Simulation summary

Ca₂Ru₂O₇ in #141, In substitutional on Ru, site fraction 1/8
functional: PBEsol
substitutional energy: 0.64 eV

Sr₂ZrGeO₆ in #225, Sb substitutional on Ge, site fraction 1/4
functional: r2SCAN
remark: doubtful
substitutional energy: 3.90 eV

Ba₂Pd₄ZnAs₃ in #115, Cu substitutional on Pd (site 2 of 3), site fraction 1/16
functional: HSE06
substitutional energy: 0.54 eV

Cu2C3S3 in P-1, Sn substituting for S (site 2 of 3), 1 in 12
functional: r2SCAN+SOC
remark: doubtful: it includes the strain energy of another functional's geometry
substitutional energy: 1.46 eV